Simulation summary

Crystal & Symmetry & System & Functional & Remark & Result & lab value \\
\hline
TiTaGeSi$_{3}$ & C2, monoclinic & -3.6% biaxial (100) strain at constant perpendicular cell length & GGA-PBE & - & D(E) averaged from about 0.2 eV below to about 0.2 eV above E$_{F}$ 0.246 states/eV per atom; energy relative to the unstrained structure 52.08 meV/atom; half-trace of the in-plane stress tensor (compression negative) -16.87 GPa & - \\
greenockite (cadmium sulfide) & - & under +6.75% shear between [0001] and [1$\bar{1}$00] & r²SCAN & - & calculated minimum direct band gap 1.512 eV & unstrained CdS (hexagonal, P63mc): band gap = 2.42 eV \\
Ba$_{4}$FeNiO$_{8}$ & Pc, monoclinic & - & CHGNet 0.3.0 (machine-learned potential) & - & bulk modulus B$_{0}$ 45 GPa & - \\
GaAlNSb & R3m & - & rev-vdW-DF2 & doubtful & mean Fermi speed 11.24 10⁵ m/s & - \\
Hg$_{2}$Zn$_{2}$S$_{3}$Te & P3m1, trigonal & - & Stillinger-Weber (force field) & - & elastic stiffness coefficient c$_{44}$ 21.60 GPa; Poisson's ratio (Voigt–Reuss–Hill average) 0.366; longitudinal wave velocity of the polycrystalline aggregate 4.281 km s⁻¹; transverse elastic wave velocity in the polycrystal 1.967 km s⁻¹; Θ$_{D}$ (elastic) 228.2 K & - \\
AlB$_{3}$N$_{4}$ & Imm2, orthorhombic & at p = 4.5 GPa & rev-vdW-DF2 & - & calculated VBM–CBM gap 2.9 eV & - \\
Hg4SSeTe2 & Pm & on the lattice of Cd4SSeTe2 & GGA-PBEsol & - & nearest-neighbor distance averaged over all atoms 2.629 angstrom; Hg-site bond length averaged over the 4 nearest neighbours 2.702 angstrom & - \\
CsGaRe$_{2}$O$_{6}$ & P4/mmm, tetragonal & - & GGA-PBEsol & - & a-axis length 5.916 angstrom; length of lattice vector c 3.774 angstrom; ρ$_{calc}$ 8.434 g/cc; nearest-neighbor distance averaged over all atoms 1.985 angstrom; shortest O–neighbor distance in the first coordination shell 1.869 angstrom; maximum first-shell O–neighbour separation r$_{max}$ 2.104 angstrom & - \\
AgSbOS & P3m1, trigonal & - & GGA-PBEsol & - & CBM effective mass 0.89 mₑ & - \\
GaTiTaO6 & P42nm & - & MACE-MPA-0 (machine-learned potential) & - & average volume per atom 11 Å^3/atom & - \\
La$_{2}$ScHf & Pmm2, orthorhombic & - & PET-OMat-S (machine-learned potential) & without LO-TO splitting & highest phonon wavenumber at q = 0 (without LO–TO splitting) 125 cm^-1 & - \\
InGa$_{4}$AlP$_{6}$ & Cm, monoclinic & - & GGA-PBEsol & - & CBM effective mass 0.22 mₑ & - \\